Calculated properties

* alpha-Sn in Fd-3m, +1.6% uniaxial strain along [001], other dimensions held: DFT (PBE) mean nearest-neighbour (NN) spacing 2.898 Å, shortest Sn–X distance (X in the first shell) 2.898 Å, longest Sn–X distance (X = first-shell neighbor) 2.898 Å